First-principles data

AgRu in P-6m2, hexagonal; DFT (PBEsol); average DOS within approximately ±0.2 eV of the Fermi level: 1.362 states/eV per atom; mean Fermi speed: 3.367 10⁵ m/s
rhombohedral Al4C3 in R-3m, +4.5% biaxial strain in the (11-20) plane; mBJ; calculated band gap: 1.53 eV; vs lab value: unstrained Al4C3 (R-3m): band gap 3.0 eV (approximate value)
HfSSe in P-3m1, trigonal; PBE+D3(BJ); calculated band gap: 0.55 eV
Al5PAs4 in I-4, tetragonal, ε_biax = -3% in the (001) plane; DFT (PBE); ΔE vs. the undeformed cell: 15.49 meV per atom; mean in-plane stress σ_∥ (positive = tensile): -3.708 GPa
GaAl2Sb2As in Imm2, orthorhombic; HSE06@PBE; calculated minimum vertical band gap: 1.091 eV
Mo6PtNi in P4/mmm, tetragonal, same cell size and shape as Fe6PtNi; DFT-LDA; average DOS within approximately ±0.2 eV of the Fermi level: 0.959 states/eV per atom
Pb6SeTe5 in P-3m1, trigonal, uniaxially strained by -2% along [11-20]; SevenNet-l3i5 (machine-learned potential); ΔE vs. the undeformed cell: 1.764 meV per atom; uniaxial stress (tension positive): -0.812 GPa
HfVO4 in Pc, monoclinic, under 4 GPa; DFT (PBE); calculated band gap: 0.00 eV
SnSi3CGe3 in Pmm2, -2.4% biaxial strain in the (001) plane; r2SCAN meta-GGA; average DOS within approximately ±0.2 eV of the Fermi level: 0.108 states/eV per atom; ΔE vs. the undeformed cell: 12.40 meV per atom; mean in-plane stress σ_∥ (positive = tensile): -4.298 GPa
AlBAs2 in R3m, rhombohedral, uniaxially strained by +1.5% along [0001]; DFT-LDA; lowest q = 0 optical phonon frequency ν_opt (minus sign if imaginary): 88.02 1/cm
ThBi2 in P4/nmm, tetragonal, under 2 GPa; PET-OMat-S (machine-learned potential); lowest q = 0 optical phonon frequency ν_opt (minus sign if imaginary): 39.65 1/cm
Sr4MnVO8 in Cmmm; r2SCAN meta-GGA; net magnetization: 0.00 μB per atom